Computed values

Formula	Space group	Functional	Result
Mn2Ni3AlS8	R-3m	DFT (PBEsol)	magnetization M 0.4 μB/atom
orthorhombic Sn<sub>8</sub>CoNi	C222, #21	r2SCAN meta-GGA	calculated band gap 0.0 eV
cubic Al<sub>4</sub>CoZnO<sub>8</sub>	F-43m, #216	DFT (PBEsol)	volume per atom 9 Å^3/atom
tetragonal BiSn<sub>3</sub>Pt<sub>4</sub>Ba<sub>2</sub>	P-4m2, #115	DFT-LDA	volume per atom 24 Å^3/atom